First-principles data

With r²SCAN, we obtain for RuAl3O6 (C2) a magnetic moment of 0.00 μB/atom.
Calculations on Ir3InTe2S3 (P2_12_12_1) with r2SCAN+rVV10 yield a magnetic moment of 0.00 μB/atom.
Calculations on HfTi2N3 (I4/mmm) with r²SCAN yield a magnetic moment of 0.00 μB/atom.
Calculations on AlVFe2 (P4/mmm) with r²SCAN yield a magnetic moment of 0.00 μB/atom.
Calculations on ZnGeP2 (P-4m2) with r²SCAN yield a magnetic moment of 0.00 μB/atom.
Calculations on olivine-type Ca2SiSe4 with r²SCAN yield a magnetic moment of 0.00 μB/atom.
With GGA-PBEsol, we obtain for AlRe4Ta3 (I4/mmm) a magnetic moment of 0.00 μB/atom.
Calculations on GaInO3 (Pna2_1) with LDA yield a magnetic moment of 0.00 μB/atom.
Calculations on Au2PtCs2 (Cmce) with r2SCAN+rVV10 yield a magnetic moment of 0.00 μB/atom.
Calculations on BiLa2Sb (P4/mmm) with r²SCAN yield a magnetic moment of 0.00 μB/atom.
Calculations on AlGaAgRbS4 (C2/c) with r2SCANh yield a magnetic moment of 0.00 μB/atom.
Calculations on Mn5Pb2O12 (P-1) with r2SCAN+rVV10 yield a magnetic moment of 0.00 μB/atom.
With B3LYP, we obtain for AlNi15TlSi7O32 (Cm) (remark: the magnetic order is undecided) a magnetic moment of 0.04 μB/atom.
Calculations on silver hexafluoroaluminate (C2/m) with r²SCAN yield a magnetic moment of 0.00 μB/atom.
With r²SCAN, we obtain for Al9Mg7Sr2BaCsN16 (P1) a magnetic moment of 0.00 μB/atom.
Calculations on Si2P3H (Cmc2_1) with r²SCAN yield a magnetic moment of 0.00 μB/atom.
With r²SCAN, we obtain for Sc8Cs3S12 (P2/m) a magnetic moment of 0.00 μB/atom.
With r²SCAN, we obtain for tantalum ditelluride (I4/mmm) (remark: the magnetic order is undecided) a magnetic moment of 0.12 μB/atom.
Calculations on Al3Cu4Te7 (Cmc2_1) with r²SCAN yield a magnetic moment of 0.00 μB/atom.
Calculations on Tm6RuTe2 (P-62m) with r²SCAN (remark: 4f moments left out) yield a magnetic moment of 0.00 μB/atom.
With HSE, we obtain for Sr3La(CN2)2F5 (Cm) a magnetic moment of 0.00 μB/atom.
Calculations on Ir2Os7Mo6N3 (Pmm2) with r²SCAN yield a magnetic moment of 0.00 μB/atom.
Calculations on YTl2Cs6Te4F23 (C2/m) with r2SCAN+rVV10 yield a magnetic moment of 0.00 μB/atom.
Calculations on CuNb3 (P4/nmm) with r²SCAN yield a magnetic moment of 0.00 μB/atom.